First-principles data

According to r2SCAN+rVV10, Ba₃CeSe₇ (Imm2, No. 44) has a highest principal lattice thermal conductivity (LTC) at 300 K from an r2SCAN phonon BTE calculation of 1.65 W m⁻¹ K⁻¹. According to anisotropic Eliashberg theory in r2SCAN, TiSi2-type titanium digermanide has an anisotropic Eliashberg Tc with the r2SCAN functional (incl. SOC correction, if any) of 0.0 K. At the Boltzmann equation in r2SCAN+rVV10 level, CaMgZnP2 (P3m1) (temperature: 300) shows an average κ_lat (r2SCAN+vdW, 300 K) of 4.47 W m⁻¹ K⁻¹, a κ_lat along the lowest-conductivity axis (T = 300 K, BTE, r²SCAN) of 3.61 W m⁻¹ K⁻¹, a max-to-min anisotropy ratio of the phonon thermal conductivity at 300 K from r²SCAN BTE calculations of 1.36, a mean relative phonon linewidth at 300 K (BTE, r2SCAN) of 1.98 % and a fraction of the phonon thermal conductivity carried by interband tunneling at 300 K (r2SCAN BTE) of 2.72 %. According to r2SCAN with independent particles and r2SCANh's gap, at long wavelengths, gamma-Ba₄Ta₂O₉ (P6₃/m, No. 176) (gap: own, wavelength: 589, thickness: 500) has a long-wavelength refractive index (IPA) of 1.92 and a long-wavelength birefringence in the independent-particle approximation of 0.064. At the G0W0 with spin-orbit coupling level, ScSbS₃ (P2₁/m, No. 11) shows a computed E_gap of 1.78 eV. At the r2SCAN+rVV10 level, MoNi₈ (I4/mmm, No. 139) shows a theoretical density of 9.64 g/cm3, a formation energy with respect to competing phases of 28 meV/atom, a cohesive energy of 5.03 eV per atom and a density of states at the Fermi level of 1.05 per eV per atom. At the DFT-r2SCAN level, FeSi-type rhenium monosilicide shows a charge-current spin polarization P_j (majority spin positive) of 0.00 %, a lowest Drude plasma frequency in any crystal direction of 3.66 eV, a largest plasma energy ħω_p along any direction of 3.66 eV, a ρ × λ of 13.2 10⁻¹⁶ Ω m², a resistivity times electron mean free path along the axis where the product is smallest of 13.2 10⁻¹⁶ Ω m² and a worst-axis ρλ product of 13.2 10⁻¹⁶ Ω m². According to Boltzmann equation in the hybrid HSE06, with O's mass set to 32, manganese(IV) selenite (P2₁/c, No. 14) (temperature: 300, grain: 50, mass of: O, mass: 32.0) (remark: without scattering by spins) has a κ_L along b at 300 K (BTE, HSE06, one element's mass modified) of 5.11 W m⁻¹ K⁻¹, a c-axis κ_L at 300 K (HSE06, phonon BTE, one element's mass modified) of 8.82 W m⁻¹ K⁻¹ and a direction-averaged κ_L (50 nm grains, 300 K, HSE06 phonon BTE, one element's mass modified) of 4.31 W m⁻¹ K⁻¹. At the DFT-r2SCAN level, MoZn6 (C2/m) shows a largest atomic magnetic moment of 0.72 μB, a saturation magnetisation μ_0M_s of 0.12 T, a magnitude of the spin polarization at the Fermi level of 25 % and a ferromagnetic stabilization energy relative to the lowest competing magnetic order of 25 meV per magnetic atom. According to anisotropic Eliashberg theory in r2SCAN, B2 NiGa (spin-orbit: if heavy) has an anisotropic Eliashberg Tc with the r2SCAN functional (incl. SOC correction, if any) of 1.3 K. At the r2SCAN+rVV10 level, Tm₂Hg (Pnma, No. 62) (remark: 4f moments left out) shows a magnetization M of 0.00 Bohr magnetons per atom. According to DFT-r2SCAN, FeCo₅Ga₄ (P4/mmm, No. 123) has a theoretical density of 8.98 g/cm3, a formation energy with respect to competing phases of 14 meV/atom, a cohesive energy of 4.17 eV per atom and a density of states at the Fermi level of 0.26 per eV per atom. At the r2SCANh level, Sr2Zn3(PO4)2(TeO3)2 (P21/c) shows a computed E_gap of 5.26 eV. According to AMSET without the carriers' screening of phonons (r2SCAN's bands fitted to HSE06's, with spin-orbit coupling), ScIn₃S₆ (I4₁/amd, No. 141) (temperature: 900, bands: hse06, carriers: holes, doping: 19) has an AMSET-calculated hole mobility μ_h at 900 K of 3 cm²/Vs, a hole drift mobility along the second-best axis at T = 900 K from AMSET of 4 cm²/Vs, a Fröhlich scattering fraction for holes in the impurity-free crystal at 900 K of 94 %, an inverse hole lifetime due to polar phonons in the impurity-free crystal at 900 K of 399.8 per ps, an AMSET carrier mobility at a p-type doping level of 10¹⁹ cm⁻³ and T = 900 K of 3 cm²/Vs and a hole conductivity σ_p from AMSET (10¹⁹ holes/cm³, 900 K) of 4 S/cm. At the DFT-r2SCAN level, CuHgInTe₃ (C222₁, No. 20) (temperature: 300) shows a four-phonon scattering rate of heat-carrying phonons normalized to their total rate at 300 K (Boltzmann equation, r2SCAN functional) of 27.5 % and a mean free path above which phonons carry half of the heat at 300 K (Boltzmann transport, r²SCAN) of 36.1 nm. At the DFT-HSE06 level, NbV₃O₈ (Amm2, No. 38) shows a computed minimum direct band gap of 2.07 eV, a computed E_g^SOC of 1.97 eV, a theoretical density of 4.97 g/cm3 and a formation energy with respect to competing phases of 27 meV/atom. At the G0W0 from r2SCAN, with spin-orbit coupling where it matters, averaged at 300 K, over all directions level, lanthanum gallium oxide (Pm-3m, No. 221) shows an avg. m_h* at the G0W0 level of 1.42 m0. At the DD-r2SCANH with spin-orbit coupling level, ordered Ga₀.₂₅Al₀.₇₅N (Cm, No. 8) shows a lowest direct band-to-band transition energy minus band gap in DD-r2SCANH of 0.00 eV. At the DFT-r2SCAN level, the (100) facet of Ag₂CdGeTe₂Se₂ (C2, No. 5) shows a surface energy σ of 0.22 J m-2. At the DFT-r2SCAN level, the (201) facet of MgRh₂P (Pnma, No. 62) shows a surface energy σ of 1.37 J m-2. At the DFT-r2SCAN level, the (111) surface of ThAgSn2 (P4/mmm) shows a vacuum work function of 3.84 eV. According to DFT-HSE06, BaSrCoN₂ (C2/m, No. 12) has a computed minimum direct band gap of 1.57 eV. According to r2SCAN+rVV10, La2SnSi2 (P4/mbm) has a ΔE_f of -0.78 eV per atom. At the DFT-r2SCAN level, the (100) facet of lanthanum copper oxysulfide (P4/nmm, No. 129) shows a surface energy σ of 0.83 J m-2.